Simulation summary

r²SCAN predicts that Al on the Ru site at the coincidence interface between RuAl(110) and N-terminated TiN(111) (one antisite in an interface area of 1.64 nm², surface-cell ratio 13:21, relative rotation 11.3°, mismatch accommodated in TiN (1.7%, -1.2%)) (remark: not checked against measurements; an idealized interface, with no sites tried inside the TiN; the host has moments that may be an artifact) has a free-surface segregation energy from a substitutional site in bulk RuAl (negative if bound) (antisite atom on the RuAl fracture surface) of -0.96 eV.

r²SCAN gives Mn substituting for Al at the coincidence interface of RuAl(110) with Ti(0001) (one solute atom per 1.26 nm², matched at 10:18 surface cells, rotated by 5.3°, Ti strained by -2.2% and -4.2%) (remark: not checked against measurements; an idealized interface, with no sites tried inside the Ti; a lower structure may exist; a lower, rearranged form isn't counted; the conductor would break within itself first) a free-surface segregation energy from a substitutional site in bulk RuAl (negative if bound) (solute on the RuAl fracture surface) of -0.11 eV.